Computed values

Al₂GaP₃ (Imm2), uniaxial strain ∥ [100]: -1% by r2SCAN (remark: without LO-TO splitting) => highest Γ-point phonon frequency 449 cm^-1
Sc₂CH₂ (P3̄m1), (0001) plane strained biaxially by +1% by PET-OMat-S (machine-learned potential) (remark: without LO-TO splitting) => highest Γ-point phonon frequency 1117 cm^-1
CoW (Pm-3m), on the lattice of CoFe by EAM (force field) (remark: without LO-TO splitting) => highest Γ-point phonon frequency 341 cm^-1
Hf2NbV5S12 (P1), +3.6% biaxial strain in the (001) plane, other dimensions held by PBEsol (remark: without LO-TO splitting) => highest Γ-point phonon frequency 420 cm^-1